Calculated properties

Calculations on a C atom (bonded to 3 H and C; one of 2 alike) of intact adsorbed acetone on a-HfO2 (6.7 OH/nm²) (coverage 0.84 per nm²) with PBEsol ΔSCF on r²SCAN+rVV10 geometries (remark: not checked against measurements; one small patch, and a learned potential made the glass; a bond of the surface opens) yield a core-level C 1s binding-energy shift (relative to C bonded to 3 H and C in gaseous acetone) of -1.93 eV.
Calculations on a C atom (bonded to 3 H and Al; one of 2 alike) of intact adsorbed AlMe2(OiPr) on SiO2(0001) (α-quartz, 9.7 geminal silanols/nm²) (coverage 0.70 per nm²) with PBEsol ΔSCF on r²SCAN+rVV10 geometries (remark: not checked against measurements) yield a C 1s core-level shift with respect to C bound to 3 H and Al in gaseous dimethylaluminum isopropoxide of -1.00 eV.
With RPBE ΔSCF on r²SCAN+rVV10 geometries, we obtain for a C atom (bonded to 2 H and 2 C; one of 2 alike) of intact adsorbed BuSH on O(2×2)/Ru(0001) surface with hcp-site O at 1/4 ML coverage (coverage 0.99 per nm²) (remark: not checked against measurements; the hole is probably overscreened in this small cell) a core-level C 1s binding-energy shift (relative to C bonded to 2 H and 2 C in gaseous BuSH, 1.52 and 1.53 Å from its heavy neighbours, after adding the adsorbate-free surface's work function) of -0.81 eV.
Calculations on a C atom (in C2H6N; bonded to 3 H and N; one of 2 alike) of reacted SiH3(NMe2) (split into SiH3 (on Si) and C2H6N (on Si)) on bare Si(100), with buckled dimers (p(2×2)) (coverage 0.85 per nm²) with r²SCAN ΔSCF on r²SCAN+rVV10 geometries (remark: not checked against measurements; other products may be lower) yield a core-level C 1s binding-energy shift (relative to C bonded to 3 H and N in gaseous SiH3(NMe2)) of -0.98 eV, an initial-state part of the C 1s shift (relative to C bonded to 3 H and N in gaseous SiH3(NMe2)) of 0.77 eV and a final-state (screening) part of the C 1s shift (relative to C bonded to 3 H and N in gaseous SiH3(NMe2)) of -1.75 eV.
Calculations on a C atom (in C12H33HfN4; bonded to 2 H, N and C; C-N 1.46 Å, C-C 1.53 Å; one of 3 alike) of reacted Hf(NEtMe)4 (turned into C12H33HfN4 (with H from the slab, on O)) on a-Al2O3 (7.2 OH/nm²) (coverage 0.45 per nm²) with HSE06 ΔSCF on r²SCAN+rVV10 geometries (remark: not checked against measurements; one small patch, and a learned potential made the glass; the surface is metastable, as it has a lower form; other products may be lower) yield a XPS chemical shift of C 1s vs. C bonded to 2 H, N and C in Hf(NEtMe)4(g) of -0.05 eV.
With RPBE ΔSCF on r²SCAN+rVV10 geometries, we obtain for a C atom (bonded to H and 2 C, and to Ir of the surface) of intact adsorbed MgCp2 on Ir(111)-(2×2)-O (θ = 1/4, fcc sites) (coverage 0.98 per nm²) (remark: not checked against measurements; partly dissociated, with a bond stretched by over 18%) a core-level C 1s binding-energy shift (relative to C bonded to H, 2 C and Mg in gaseous MgCp2, after adding the adsorbate-free surface's work function) of -0.64 eV.